ZrWS2Te2 in P3m1 was studied in rev-vdW-DF2 (remark: without LO-TO splitting), where its top optical phonon equals 363 cm-1.
Within PET-OMAD-S (machine-learned potential), HfSi3C4 in #38 (at the lattice parameters of TiSi3C4) (remark: without LO-TO splitting) is found to have a top optical phonon of 879 cm-1.